DFT results

Task: estimate the rev-vdW-DF2//r2SCAN+rVV10 result for the reaction O-VOCl2* + H → O-VOCl* + HCl (ligand's removal by a hydrogen atom; following O-H* + VOCl3 → O-VOCl2* + HCl; the grafted V is bonded to one O of the surface) on α-cristobalite SiO2(101) with 4.9 single silanols per nm² (1.63 nm² cell) (remark: not checked against measurements).
Answer: adsorption energy before reaction (negative if bound) -0.04 eV, net reaction energy including product desorption, from separated reactants to separated products -1.25 eV, ΔE_rxn from the separated reactants to the adsorbed products, prior to desorption -1.56 eV and desorption energy of the gaseous product 0.31 eV